At the ωB97X-D3(BJ) level, gaseous GeCl3(acac)⁻ (doublet, anion of: (acetylacetonato)trichlorogermane) shows a charge on the Ge atom from Hirshfeld population analysis (HPA) of 0.46 e, a least positive Hirshfeld charge at a single Cl center of -0.32 e, a most positive chlorine Hirshfeld atomic charge of -0.23 e, a q_Hirshfeld(acac) of -0.68 e, a Hirshfeld Nα − Nβ for the Ge atom of 0.02 and a lowest spin population on an individual chlorine atom from Hirshfeld analysis of 0.00. At the LAK + Landauer transport level, the asymmetric 45.0° grain boundary (4 -4 1)/(-1 -14 10) (Σ99) in fluorite CoSi2 (remark: the same calculation in r2SCAN missed its lab check on pure metals' clean boundaries) shows a specific resistance of 2.34 fΩ m², an average reflection probability R for electrons incident from the (4 4̄ 1) grain of 65.1 %, an average reflection probability R for electrons incident from the (1̄ 1̄4 10) grain of 64.9 % and a Landauer conductance per unit area of 0.2777 ×10¹⁵ S/m². At the transition-state theory on HSE06-D3(BJ)//r²SCAN+rVV10 level, the reaction O-[C4H12NSi]* + MoO2Cl2 → O-MoOCl2(O[C4H12NSi])* at a full inhibitor layer of bis(dimethylamino)dimethylsilane (bound by SiMe2(NMe2)2 + H* → SiC4H12N* + C2H7N; 1.8 per nm²), less one molecule per cell, on amorphous Al2O3 with 7.2 OH per nm² (1.11 nm² cell, gas at 10 Pa) (remark: not checked against measurements; an unconfirmed saddle; one patch of a glass that a learned potential made; other bonds change too; the product can fall back, so it assumes a further step that takes 1 s; the slab has a lower form; with estimated vibrations) shows a base-10 logarithm of the per-site net rate in s⁻¹ at 250 °C, assuming no competing reactions of -4.1, a base-10 logarithm of the per-site net rate in s⁻¹ at 400 °C, assuming no competing reactions of -5.4 and a base-10 logarithm of the per-site net rate in s⁻¹ at 550 °C, assuming no competing reactions of -6.9. According to RPBE//rev-vdW-DF2, Al–N(CH₃)₃ bond cleavage in Al(N(CH₃)₃)* to give Al* + N(CH₃)₃* on the Al-terminated (110) surface of Al₃Ti (remark: this method puts whole depositions too far uphill) has a ΔE of reaction with adsorbates at infinite separation of -0.02 eV. At the ωB97M(2)//PBE0-D3(BJ) level, the gas-phase reaction Hf(NMe2)3(hmds) → Hf(NMe2)3 + hmds (hmds: bis(trimethylsilyl)amido) (remark: not checked against measurements) shows a bond dissociation enthalpy at 298 K of 496.0 kJ mol⁻¹. According to LC-ωPBE-D3(BJ)/SMD//B3LYP-D4, the nucleophilic cleavage by F⁻ of the Si–N bond in the Si(NH₂)₃-NH₂ cluster model of Si3N4 in aqueous media (with 3 extra explicit water molecules and 1 M etchant, via an associative route) (remark: this method missed its lab check) has a relative Gibbs energy of the post-reaction complex (25 °C, separated reactants as zero) of 6.8 kJ mol⁻¹. At the r²SCAN+rVV10//rev-vdW-DF2 level, CH₃C(CH₂)(CH₃)NH₂ on the mixed nitrogen/titanium-terminated TiN (100) surface (remark: the same calculation in rev-vdW-DF2 missed its lab check) shows a formation energy referenced to gas-phase CH₄, NH₃ and H₂ of 2.29 eV. According to r²SCAN ΔSCF on r²SCAN+rVV10 geometries, a surface Ga atom (bonded to 3 O, and to O of the adsorbate; 2.0 Å below the adsorbate-free surface's top heavy atom) beside intact adsorbed CO2 on bare a-InGaZnO₄ (at a coverage of 0.86/nm²) (remark: its lab check passed, but had no case like this; one small patch, and a learned potential made the glass; its calibration, in a metal, may not carry over; a bond of the surface opens) has a Ga 2p3/2 binding energy (referenced to the vacuum level of the adsorbate-free surface, calibrated to one measured line) of 1123.54 eV. At the PBEsol ΔSCF on r²SCAN+rVV10 geometries level, an O atom (bonded to C and Si, and to Ru of the surface) of intact adsorbed SiMe3(OMe) on bare Ru(0001) slab (at a coverage of 0.99/nm²) (remark: not checked against measurements) shows a core-level O 1s binding-energy shift (relative to O bonded to C and Si in gaseous SiMe3(OMe), after adding the adsorbate-free surface's work function) of 0.03 eV. According to RPBE, interstitial N at the (211) twin boundary in θ-CuAl2 (1 solute atom per 0.74 nm²) (remark: not checked against measurements) has a change in Griffith work of interfacial separation per solute atom (Rice-Wang, negative if embrittling), solute at the energetically preferred site on either fracture surface of 0.32 eV. According to r²SCAN with HSE06 band edges, Cl on O's site in WO3 (space group P21/c) (on the 4e site with 2 W neighbours at a mean 1.97 Å, with the pure elements as reservoirs) (remark: not converged with the cell's size; not checked against measurements) has a defect formation enthalpy with the Fermi energy at midgap of 1.03 eV and a ground-state defect charge for EF − EV = Eg/2 of 1 e. At the optB88-vdW//r²SCAN+rVV10 level, the reaction TaCl5 → TaCl4* + Cl* at a full inhibitor layer of (dimethylamino)trimethylsilane (bound by SiMe3(NMe2) → SiC5H14N* + ½ H2; 2.0 per nm²) on W(110) (clean surface) (cell footprint 1.48 nm²) (remark: not checked against measurements; the inhibitors move aside, over an unknown barrier) shows a reaction energy to the adsorbed products, relative to the separated reactants of -3.00 eV.